- NiGa (Pm3̄m), glide on (112) with slip vector 1/2[111̄]: r2SCAN (remark: not checked against measurements) maximum restoring stress, relaxation along the plane normal only 6.53 GPa, GSFE at full slip (normal relaxation only) 725 mJ/m²
- IrAl (Pm3̄m), glide on (110) with slip vector 1/2[11̄1], 3% compressive strain normal to the plane, including the work done against the constant normal stress: r2SCAN (remark: not checked against measurements) maximum restoring stress, relaxation along the plane normal only 15.95 GPa, GSFE at full slip (normal relaxation only) 1886 mJ/m²
- RuGa (Pm3̄m), glide on (110) with slip vector 1/2[11̄1]: r2SCAN (remark: not checked against measurements; this method probably overstates the magnetism) maximum restoring stress, relaxation along the plane normal only 10.33 GPa
- CoSn (P6/mmm), shear displacement by [0001] across the (011̄0) plane, glide plane in the 1.51 Å interlayer gap: r2SCAN (remark: not checked against measurements; an electronic state is unsure) maximum restoring stress, relaxation along the plane normal only 15.71 GPa